CaPtGeSi2 (I4mm)
functional: r2SCAN
computed band gap E_g: 0.00 eV

Mo4Rh3Ir2 (C2/m)
functional: r2SCAN
plasma frequency: 4.86 eV
root mean square (RMS) electron velocity on the Fermi surface: 4.50 ×10⁵ m/s
ρλ: 10.1 ×10⁻¹⁶ Ω m²
lowest free-carrier plasma energy: 3.92 eV
largest principal plasma frequency: 5.29 eV
ρ × λ (best axis): 8.31 ×10⁻¹⁶ Ω m²

monoclinic RbLuGeSe3 (P21/m, monoclinic)
functional: r2SCAN+rVV10
E_form: -1.39 eV per atom

NaHg2I5 (P1)
functional: r2SCAN+rVV10
computed minimum vertical band gap in the presence of SOC: 1.65 eV

monoclinic RbCuGaF6 (C2, monoclinic)
functional: r2SCAN
electron effective mass m_n* (density of states): 12 m_e
N_c at room temperature: 9.8e+20 cm^-3
energy difference from the first conduction band to the next with the same spin: 3.05 eV
energy offset to the CBM of the other spin channel: 2.88 eV
hole effective mass m_h*: 36 m_e
valence band DOS mass: 15 m_e

Ca2HfS4 (Cmmm)
functional: r2SCAN
splitting of the top two valence bands: 0.03 eV

tetragonal CaHfPd6 (P4/mmm, tetragonal)
functional: r2SCAN
interband contribution to ε_2 at 3 eV: 16
interband contribution to ε_2 at 5 eV: 8.1

hexagonal Sc2Mn12GaGe11 (P-6m2, hexagonal)
functional: r2SCAN
average partial charge on scandium by Bader partitioning: 1.56 e
average partial charge on manganese by Bader partitioning: 0.25 e
average partial charge on gallium by Bader partitioning: 0.01 e
average partial charge on germanium by Bader partitioning: -0.56 e

HoNi9In2 (P4/mbm)
functional: r2SCAN
average partial charge on holmium by Bader partitioning: 1.65 e
average partial charge on nickel by Bader partitioning: -0.27 e
average partial charge on indium by Bader partitioning: 0.41 e

monoclinic La2ScCrSe6 (P21/c, monoclinic)
functional: r2SCAN
main component V_zz of the EFG tensor at La: -7.12 ×10²¹ V/m²
EFG asymmetry parameter η at the La site: 0.13
magnitude of e²qQ/h at the La site: 35.5 MHz
frequency of the uppermost La NQR line: 7.59 MHz
main component V_zz of the EFG tensor at Sc: 1.40 ×10²¹ V/m²
EFG asymmetry parameter η at the Sc site: 0.53

tetragonal Pt6CuGa2 (P42/mnm, tetragonal)
functional: r2SCAN
platinum 5d density of states at the Fermi energy per eV per platinum atom: 0.68
copper 3d density of states at the Fermi energy per eV per copper atom: 0.26
gallium 4s density of states at the Fermi energy per eV per gallium atom: 0.067
gallium 4p density of states at the Fermi energy per eV per gallium atom: 0.24

orthorhombic NaPtPaS3 (Cmcm, orthorhombic)
functional: r2SCAN
electron effective mass m_n* (density of states): 16 m_e
N_c at room temperature: 1.6e+21 cm^-3
gap to the next-higher conduction band: 0.00 eV
hole effective mass m_h*: 1.5 m_e
valence band DOS mass: 3.9 m_e
effective density of states at the valence band edge at room temperature: 1.9e+20 cm^-3